Computed values

1. low-density amorphous InGaZnO$_{4}$ (4.75 g/cm³), Zn atom (bonded to 4 O; 3.40 Å from the defect) at an O vacancy holding one H (charge +1; as H on metal; the missing O was bonded to 2 In, 1 Ga and 1 Zn; nearest metals Ga at 2.0 Å, In at 2.0 Å, In at 2.5 Å, Zn at 2.8 Å and Zn at 3.5 Å): DFT (r2SCAN) (remark: such values missed their lab check; a learned potential made the glass) ⁶⁷Zn NQCC (C_Q) 23.4 MHz, EFG asymmetry parameter η 0.72
2. a-InGaZnO (In:Ga:Zn = 1:1:2), Zn atom (bonded to 4 O at 1.92 to 2.14 Å), undefected host, quenched structure no. 2: DFT (r2SCAN) (remark: such values missed their lab check; a learned potential made the glass) ⁶⁷Zn NQCC (C_Q) 29.6 MHz, EFG asymmetry parameter η 0.25
3. a-InGaZnO (In:Ga:Zn = 1:1:4), Zn atom (bonded to 4 O; to 5 O without the defect; 2.45 Å from the defect) at an O vacancy holding one H (charge -1; as H on metal; the missing O was bonded to 1 In and 3 Zn; nearest metals Ga at 1.5 Å, In at 1.8 Å, Zn at 2.5 Å, Zn at 2.6 Å and Zn at 3.3 Å): LAK on r2SCAN geometries (remark: such values missed their lab check; a learned potential made the glass; metals trap two of the electrons, and in HSE06 such forms are almost never as stable as charge +1) ⁶⁷Zn NQCC (C_Q) 29.6 MHz
4. indium zinc oxide (amorphous, 1 In per 3 Zn), Zn atom (neighbours O at 1.89, 1.92, 2.05 and 2.32 Å; nearest metal Zn at 2.83 Å; 2.7 Å from the defect) at an O vacancy (charge +2; the missing O was bonded to 1 In and 3 Zn; nearest metals Zn at 1.9 Å, In at 2.6 Å, Zn at 2.7 Å, Zn at 2.7 Å and Zn at 3.1 Å): LAK on r2SCAN geometries (remark: such values missed their lab check; a learned potential made the glass; the sign means little, as η is near 1) ⁶⁷Zn NQCC (C_Q) -29.7 MHz, EFG asymmetry parameter η 1
5. indium zinc oxide (amorphous, 1 In per 2 Zn), Zn atom (bonded to 3 O; to 4 O without the defect; 2.76 Å from the defect) at interstitial H (charge -1; as a hydroxyl; nearest metals Zn at 2.5 Å, Zn at 2.5 Å, In at 2.5 Å, Zn at 2.6 Å and Zn at 2.8 Å): HSE06 on r2SCAN geometries (remark: such values missed their lab check; a learned potential made the glass; metals trap two of the electrons, and in HSE06 such forms are almost never as stable as charge +1) ⁶⁷Zn NQCC (C_Q) 18.4 MHz
6. indium zinc oxide (amorphous, 1 In per 5 Zn), Zn atom (bonded to 4 O at 1.84 to 2.11 Å), undefected host, quenched structure no. 2: r2SCAN with semicore states (remark: such values missed their lab check; a learned potential made the glass; the sign means little, as η is near 1) ⁶⁷Zn NQCC (C_Q) -31.8 MHz
7. amorphous In-Ga-Zn oxide (In:Ga:Zn = 3:1:1), Zn atom (bonded to 4 O; 2.52 Å from the defect) at interstitial H (charge -1; as a hydroxyl; nearest metals Zn at 2.3 Å, Zn at 2.5 Å, In at 2.5 Å, In at 2.8 Å and Ga at 3.0 Å): LAK on r2SCAN geometries (remark: such values missed their lab check; a learned potential made the glass; metals trap two of the electrons, and in HSE06 such forms are almost never as stable as charge +1; includes a lasting rearrangement of the glass) ⁶⁷Zn NQCC (C_Q) 29.5 MHz
8. amorphous In-Ga-Zn oxide (In:Ga:Zn = 1:3:6), Zn atom (bonded to 4 O; 2.95 Å from the defect) at an O vacancy holding one H (charge -1; as H on metal; the missing O was bonded to 1 In and 2 Zn; nearest metals Zn at 1.8 Å, In at 2.1 Å, Zn at 2.8 Å, Zn at 2.8 Å and Zn at 3.0 Å): DFT (r2SCAN) (remark: such values missed their lab check; a learned potential made the glass; it may ionize in a larger cell; metals trap two of the electrons, and in HSE06 such forms are almost never as stable as charge +1) ⁶⁷Zn NQCC (C_Q) -18.9 MHz, EFG asymmetry parameter η 0.16
9. a-InGaZnO (In:Ga:Zn = 3:2:1), Zn atom (bonded to 4 O at 1.92 to 2.16 Å), undefected host, quenched structure no. 1: r2SCAN with semicore states (remark: such values missed their lab check; a learned potential made the glass) ⁶⁷Zn NQCC (C_Q) 34.0 MHz
10. a-InGaZnO (In:Ga:Zn = 5:1:3), Zn atom (bonded to 4 O; 3.74 Å from the defect) at interstitial H (charge +1; as a hydroxyl; nearest metals Zn at 2.3 Å, In at 2.6 Å, In at 2.7 Å, In at 2.8 Å and In at 2.9 Å): HSE06 on r2SCAN geometries (remark: such values missed their lab check; a learned potential made the glass; the sign means little, as η is near 1) ⁶⁷Zn NQCC (C_Q) -24.8 MHz
11. indium zinc oxide (amorphous, 5 In per 1 Zn), Zn atom (bonded to 5 O; 3.80 Å from the defect) at an O vacancy (charge +2; the missing O was bonded to 4 In; nearest metals In at 2.1 Å, In at 2.2 Å, In at 2.4 Å, In at 2.8 Å and In at 3.6 Å): DFT (r2SCAN) (remark: such values missed their lab check; a learned potential made the glass) ⁶⁷Zn NQCC (C_Q) 29.7 MHz, EFG asymmetry parameter η 0.63
12. amorphous In-Zn oxide (In:Zn = 1:1), Zn atom (bonded to 5 O; 3.76 Å from the defect) at an O vacancy holding two H (charge +2; as one H on metal and a hydroxyl; the missing O was bonded to 4 In; nearest metals In at 2.0 Å, In at 2.1 Å, In at 2.4 Å, In at 2.6 Å and In at 3.5 Å): HSE06 on r2SCAN geometries (remark: such values missed their lab check; a learned potential made the glass) ⁶⁷Zn NQCC (C_Q) -26.1 MHz
13. gallium zinc oxide (amorphous, 1 Ga per 2 Zn), Zn atom (bonded to 4 O at 1.94 to 2.13 Å), undefected host, quenched structure no. 2: HSE06 on r2SCAN geometries (remark: such values missed their lab check; a learned potential made the glass) ⁶⁷Zn NQCC (C_Q) 31.6 MHz
14. gallium zinc oxide (amorphous, 1 Ga per 5 Zn), Zn atom (bonded to 4 O at 1.90 to 2.30 Å), undefected host, quenched structure no. 1: LAK on r2SCAN geometries (remark: such values missed their lab check; a learned potential made the glass) ⁶⁷Zn NQCC (C_Q) 33.2 MHz
15. a-InGaZnO (In:Ga:Zn = 4:2:3), Zn atom (bonded to 4 O; 3.86 Å from the defect) at an O vacancy holding two H (charge 0; as two H on metals; the missing O was bonded to 3 In; nearest metals In at 1.9 Å, In at 2.2 Å, In at 2.3 Å, Zn at 2.9 Å and Zn at 3.2 Å): DFT (r2SCAN) (remark: such values missed their lab check; a learned potential made the glass) ⁶⁷Zn NQCC (C_Q) -29.3 MHz, EFG asymmetry parameter η 0.38
16. a-InGaZnO (In:Ga:Zn = 5:1:6), Zn atom (bonded to 4 O; 2.48 Å from the defect) at interstitial H (charge -1; as a hydroxyl; nearest metals Zn at 2.4 Å, Zn at 2.5 Å, Zn at 2.5 Å, Ga at 2.7 Å and In at 2.8 Å): DFT (r2SCAN) (remark: such values missed their lab check; a learned potential made the glass; it may ionize in a larger cell; metals trap two of the electrons, and in HSE06 such forms are almost never as stable as charge +1; includes a lasting rearrangement of the glass) ⁶⁷Zn NQCC (C_Q) 25.7 MHz, EFG asymmetry parameter η 0.39